Simulation summary

| Compound | Symmetry | Method | Result |
|---|---|---|---|
| Zr2In2Si3Te | P21/m | r2SCAN+rVV10 | weighted surface energy of the Wulff shape 0.59 J/m2; percentage area of the main crystallographic form in the equilibrium habit 66 %; flatness of the crystal's equilibrium form 3.78; elongation of the equilibrium crystal habit 1.09; sphericity of the equilibrium crystal shape 0.68; formation energy of a 5-nanometer particle -0.437 eV per atom |
| Li8PbCd4Sn3Te16 | Pm | r2SCAN+rVV10 | net magnetic moment μ 0.00 μB/atom |